| crystal | symmetry | case | functional | remark | result |
|---|---|---|---|---|---|
| bare α-Fe2O3(01-12) | - | top Fe atom (originally bonded to 5 O) carrying 1 acac (the surface has 1 H on its O atoms), 1.35 nm² cell | r2SCAN+rVV10 | - | Bader charge of the Fe atom 1.85 e; total Bader charge of the ligands -0.63 e; outward displacement of the Fe atom 0.18 Å; length of the Fe atom's shortest bond to the surface 1.86 Å; number of the Fe atom's remaining bonds to the surface 5 |
| Ge-I | - | Fe_Ge center | r2SCAN | - | Bader charge of the Fe atom (defect charge 0) 0.43 e; Bader charge of the Fe atom (defect charge -1) 0.33 e; Bader charge of the Fe atom (defect charge -2) 0.16 e |
| baddeleyite-type HfO2 | - | Fe_i center | r2SCAN | - | Bader charge of the Fe atom (defect charge +4) 1.76 e; Bader charge of the Fe atom (defect charge +3) 1.50 e; Bader charge of the Fe atom (defect charge 0) 0.58 e; Bader charge of the Fe atom (defect charge -1) 0.23 e; Bader charge of the Fe atom (defect charge -2) -0.09 e |
| zinc-blende BN | - | Fe_B center | r2SCAN | this charge state isn't settled | Bader charge of the Fe atom (defect charge 0) 1.49 e |
| wurtzite AlN | #186 | Fe_Al center | r2SCAN | - | Bader charge of the Fe atom (defect charge +2) 1.57 e; Bader charge of the Fe atom (defect charge +1) 1.55 e; Bader charge of the Fe atom (defect charge 0) 1.53 e; Bader charge of the Fe atom (defect charge -1) 1.17 e |
| wurtzite InN | P63mc | interstitial Fe | r2SCAN | - | Bader charge of the Fe atom (defect charge +3) 1.22 e; Bader charge of the Fe atom (defect charge +2) 0.96 e |
| beta-Ga2O3 | - | Fe_i center | r2SCAN | - | Bader charge of the Fe atom (defect charge +5) 2.01 e; Bader charge of the Fe atom (defect charge +4) 1.85 e; Bader charge of the Fe atom (defect charge +3) 1.82 e; Bader charge of the Fe atom (defect charge +2) 1.32 e; Bader charge of the Fe atom (defect charge +1) 0.83 e |
| 4H-SiC | P63mc | interstitial Fe | r2SCAN | this charge state isn't settled | Bader charge of the Fe atom (defect charge +1) 0.41 e |
| 2H-MoS2 | P63/mmc | Fe on Mo's site | r2SCAN+rVV10 | - | Bader charge of the Fe atom (defect charge +1) 0.83 e; Bader charge of the Fe atom (defect charge -1) 0.97 e; Bader charge of the Fe atom (defect charge -2) 1.03 e |
| tungstenite (S2W) | #194 | Fe_W center | r2SCAN+rVV10 | - | Bader charge of the Fe atom (defect charge +1) 0.82 e; Bader charge of the Fe atom (defect charge 0) 0.91 e; Bader charge of the Fe atom (defect charge -1) 0.96 e; Bader charge of the Fe atom (defect charge -2) 1.02 e; Bader charge of the Fe atom (defect charge -3) 1.11 e |
| tetragonal O3PbTi | #99 | Fe_Ti center | r2SCAN | - | Bader charge of the Fe atom (defect charge +1) 1.93 e; Bader charge of the Fe atom (defect charge -1) 1.80 e; Bader charge of the Fe atom (defect charge -2) 1.56 e |